First-principles data

Task: estimate the HSE06 result for Sn-doped t-Hf0.5Zr0.5O2 (P42/nmc) with 6.25% cation substitution and 3.12% of O sites vacant, the vacancies left uncompensated (zero external stress, random alloy modelled by one Hf15Zr15Sn2O62 SQS) (remark: not checked against measurements; the tetragonal cell is distorted, and is tetragonal only on average).
Answer: minimum pseudocubic lattice parameter 5.080 Å, intermediate pseudocubic lattice parameter 5.092 Å and maximum pseudocubic lattice parameter 5.215 Å

Task: estimate the r2SCAN+rVV10 result for the 8-cation-layer unsupported (100) slab of anatase TiO2 (space group I41/amd) (ε_∥ = -2% (biaxial), no surface passivation) (remark: not checked against measurements; the k-mesh can miss a band edge).
Answer: ionisation potential averaged over the two faces 7.38 eV, EA (average of both surfaces) 4.76 eV and calculated band-gap energy (counting any surface states) 2.61 eV

Task: estimate the transition-state theory on r2SCAN+rVV10 result for the reaction NH2* + Hhfac → hfac* + NH3 (Hhfac = hexafluoroacetylacetone (enol)) on NH2/NH-terminated amorphous Si3N4 (4.3 NH2/nm², 4.3 NH/nm²) (A = 1.16 nm², P = 10 Pa) (remark: this method missed its lab check on sticking probabilities; a lower path may exist; its edge-sharing tetrahedra may be unusually reactive; one patch of a glass that a learned potential made; the slab has a lower form).
Answer: log10 of the site-normalised net rate (s⁻¹) at 150 °C, parallel reactions not considered -1.6, log10 of the site-normalised net rate (s⁻¹) at 250 °C, parallel reactions not considered -1.6, log10 of the site-normalised net rate (s⁻¹) at 350 °C, parallel reactions not considered -1.5 and log10 of the site-normalised net rate (s⁻¹) at 450 °C, parallel reactions not considered -1.5

Q: What does r2SCAN on HSE06 geometries give for O on N's site next to a vacancy of Al in wurtzite AlN (space group P63mc) (charge +1, spin 3/2, about Cs symmetry, nucleus: Al with 4 N at 1.87 to 1.89 Å, 1.89 Å from the atom with the most spin, mean of 2 alike) (remark: a state with opposed spins is lower; the ground state is unsure)?
A: The ²⁷Al C_Q is 3.97 MHz and the local spin population from Voronoi analysis is -0.002 electrons.

Task: estimate the r2SCAN on HSE06 geometries result for oxygen substituting for phosphorus (O_{P}) in zinc-blende GaP (space group F-43m, No. 216) (charge 0, spin 1/2, about C3v symmetry, nucleus: Ga with 4 P at 2.36 Å, 3.87 Å from the atom with the most spin, mean of 3 alike) (remark: the isotropic part lacks core polarization; in a test radical the isotropic part was over 25% off the all-electron value).
Answer: isotropic hyperfine parameter a(⁶⁹Ga) 112 MHz and anisotropic part (A∥ − a_iso)/2 of the ⁶⁹Ga hyperfine interaction 5.38 MHz

Q: What does LAK give for Ca3Hg2 (space group P4/mbm, No. 127) (r²SCAN geometry)?
A: The average Fermi velocity is 5.53 ×10⁵ m/s.

Q: What does HSE06 on r2SCAN+rVV10 geometries give for substitutional scandium at the Zr site in the 180° polarization domain wall lying on (010) in Pca2_1 ZrO2 (tetragonal order retained and polar layers in registry across the DW, defect charge -1, site (0, 0, 0) of the nonpolar reference cell, 1 defect/54 Å² of DW, DW propagation by intra-tetrahedral O displacement) (remark: not checked against measurements; the wall slides freely from some places; uncorrected for its images' field, which can attract the wall)?
A: The E_a for domain-wall motion past the defect (overall, easy direction) is 0.196 eV and the overall DW propagation barrier across the defect site (harder direction) is 0.200 eV.

Q: What does ωB97M-V/SMD//B3LYP-D4 give for the aqueous oxidation of the Si-Si bond of SiH(OH)2-SiH3 (a cluster model of silicon) by H2O2 (3 further explicit waters, etchant at 1 mol/L, multistep oxidation) (remark: this method missed its lab check)?
A: The G_rel of the reactant complex (RC) at 25 °C, with the infinitely separated reactants set to zero is 19.0 kJ/mol, the free energy of activation from the separated reactants to the first transition state at 25 °C (Si–O bond formation with 3 hydrogen transfers) is 75.6 kJ/mol, the relative Gibbs energy of the intermediate adduct (25 °C, separated reactants taken as zero) is 41.5 kJ/mol, the Gibbs free energy change from the free reactants to the second transition state (Si–O bond forms as the Si–Si and O–O bonds break, with 2 hydrogen transfers) at 25 °C is 98.7 kJ/mol and the Gibbs energy ΔG of the post-reactive complex relative to the reactants at infinite separation (25 °C) is -537.3 kJ/mol.

Task: estimate the ωB97M-V/C-PCM//B3LYP-D4 result for cleavage of the Si–O bond in Si(CH3)(OH)2-OH, a molecular model of low-k organosilicate glass, by the HF2⁻ ion in water (3 additional explicit water molecules, 1 M etchant, associative mechanism) (remark: this method missed its lab check).
Answer: ΔG(TS3, Si–O cleavage) vs. separated reactants at 25 °C 39.8 kJ/mol and Gibbs energy ΔG of the post-reactive complex relative to the reactants at infinite separation (25 °C) 2.6 kJ/mol

Q: What does r2SCAN give for Ir_Ta in a-Ta50N32O18 (arithmetic mean over sites) (remark: not checked against measurements; a learned potential made the glass; some hops differ from the host atom's; sites were chosen for an easy hop of the host's atom)?
A: The binding energy with an adjacent tantalum vacancy, positive when binding is favorable is 0.47 eV.

Task: estimate the transition-state theory on r2SCAN+rVV10 result for the reaction MoCl5 → MoCl4* + Cl* at a full inhibitor layer of butanethiol (bound by BuSH → C4H9S* + ½ H2; 5.7 per nm²) on bare Ru(0001) surface (A = 1.57 nm², P = 10 Pa) (remark: not checked against measurements; each molecule is taken to wait as the bound ion; from a constrained structure, not a true saddle; the inhibitors move aside, over an unknown barrier; the top may be a constrained point on the way into the layer; with estimated vibrations).
Answer: log k_b (base 10, backward reaction, s⁻¹) at 400 °C -2.8 and log10 of the reactive uptake coefficient at 400 °C -8.2

Task: estimate the LDA result for tetragonal (P42/nmc) Hf0.5Zr0.5O2 doped with 18.8 at.% Sn (cation basis) (zero external stress, random alloy modelled by one Hf13Zr13Sn6O64 SQS) (remark: not checked against measurements).
Answer: minimum pseudocubic lattice parameter 5.029 Å, intermediate pseudocubic lattice parameter 5.029 Å and maximum pseudocubic lattice parameter 5.162 Å

Q: What does RPBE//rev-vdW-DF2 give for the reaction SiCl3OC(CH3)(CHC(CH3)(O))* → acac* + SiCl3* on Si-terminated MnP-type RhSi(011) (axes b < a < c) (acac: acetylacetonate) (remark: a lower, chelated state may have been missed)?
A: The energy barrier for the surface reaction from the adsorbed initial state is 1.82 eV.

Task: estimate the HISS result for N_O in amorphous In-Ga-Zn-O (In:Ga:Zn = 2:1:2) (n-type limit (E_F at the CBM), chemical potentials set by ½N2 and ½O2, original first shell of the O site: Ga at 1.82 Å, In at 2.17, 2.27 and 2.31 Å) (remark: a learned potential made the glass; not checked against measurements, and a related check on crystals missed; one site in one model).
Answer: charged-state formation energy (q = +1) 6.38 eV and charged-state formation energy (q = -1) 3.26 eV

Q: What does ωB97M-V/SMD//B3LYP-D4 with no outer waters and a literature proton hydration energy give for the loss of one H⁺ and 2 H2O from [Pb(NH3)(H2O)5]²⁺ to give [Pb(NH3)(OH)(H2O)2]⁺ in aqueous solution (remark: this method missed its lab check; the method's mean absolute error on like measurements is 4.1 log units)?
A: The −log₁₀ K_a (T = 25 °C) is 3.7 and the ΔG°_rxn(25 °C) is 21.4 kJ/mol.

Q: What does RPBE//rev-vdW-DF2 give for the dissociation step Mo(NH2)(HF)F5(ad) → Mo(NH2)F5(ad) + HF(ad) on β-Mo2N(001) with mixed Mo/N termination (remark: this method puts whole depositions too far uphill)?
A: The Δ_rE for separately adsorbed species is -0.01 eV.

Task: estimate the HSE06 on r2SCAN+rVV10 geometries result for GaN in the flat-layer P6_3/mmc-type hexagonal structure (planarity imposed), 25% of cation sites occupied by La (zero external stress, random alloy modelled by one Ga36La12N48 SQS) (remark: not checked against measurements).
Answer: highest occupied level relative to that of the wurtzite phase, aligned at the anions 0.36 eV and ΔE_c relative to wurtzite (anion-aligned) -0.14 eV

Task: estimate the vdW-DF2 result for WCl6 adsorbed on clean cubic TaN(100) (distorted) (undissociated, 0.65 molecules/nm²) (remark: the thin slab distorts; the surface is metastable, as it has a lower form; at best metastable, as a reacted form is lower in r2SCAN+rVV10).
Answer: shortest adsorbate–surface Cl–Ta distance 2.54 Å

Task: estimate the r2SCAN with a full core hole result for an O atom (neighbours Zn at 2.02 Å (which has 4 O), In at 2.11 Å (5 O), In at 2.12 Å (5 O), In at 2.27 Å (5 O); 2.54 Å from the defect) at an O vacancy (charge +2; the missing O was bonded to 3 In; nearest metals In at 2.1 Å, In at 2.2 Å, In at 2.2 Å, Zn at 3.0 Å and In at 3.2 Å) in amorphous form of InGaZnO4 (remark: such values missed their lab check; a learned potential made the glass).
Answer: O K-edge absorption onset shift relative to the same atom without the defect -0.39 eV and change in oxygen K-edge X-ray absorption centroid energy from that of the same atom without the defect -0.35 eV

Task: estimate the RPBE on r2SCAN+rVV10 geometries result for one Cr atom on a free-standing octahedral (1T) HfS2 monolayer missing one S atom from its upper face (remark: not checked against measurements; assumes that the spin changes freely).
Answer: ΔE‡ for downward passage through the sheet, relative to the landing site on the upper face 2.19 eV and through-sheet diffusion barrier from below, starting at the landing site 2.19 eV

Task: estimate the ωB97M-V//ωB97X-D3(BJ) result for the reaction of ScCl3 with N2H4 to form Sc(NH2NH)Cl2 and HCl in the gas phase (remark: this method missed its lab check on activation energies; the saddle lies below the separated products).
Answer: enthalpy barrier at 298 K with respect to the free reactants on the singlet potential energy surface -19.1 kJ/mol

Task: estimate the r2SCAN on r2SCAN+rVV10 geometries result for a surface Rh atom (bonded to 9 Rh, and to 2 C of the adsorbate; 0.1 Å above the adsorbate-free surface's top heavy atom; one of 2 alike) beside intact adsorbed pyridine on pristine Rh(111) (coverage = 1.01/nm2).
Answer: Bader effective charge of rhodium in the ground state 0.06 e and final-state partial charge on Rh from Bader analysis, including the charge of the core hole -0.06 e

Task: estimate the r2SCAN+rVV10 result for vacancy-compensated Al-doped HfO2 (monoclinic, P21/c) with 6.25% Al on cation sites and 1.56% vacancies on O sites (Hf30Al2O63 SQS supercell, one configuration, matched to the polar phase's (111) plane at 0% biaxial strain, own lowest-energy orientation) (remark: not checked against measurements; the monoclinic phase is strongly distorted).
Answer: mean static k value at fixed strain 25.7, static permittivity normal to the film at fixed strain, with its long axis at about 55° to the film's normal, its twofold axis at about 55° to the film's normal and the normal within its acute angle 21.1, mean optical dielectric constant 4.46, lowest principal static dielectric constant at constant strain 15.4, median principal value of the static relative permittivity tensor, constant strain 23.5 and ε_max^S (static, largest principal value) 38.3

Q: What does LAK give for LaNi2Ge2 (space group I4/mmm, No. 139) (r²SCAN geometry)?
A: The average Fermi velocity is 4.95 ×10⁵ m/s.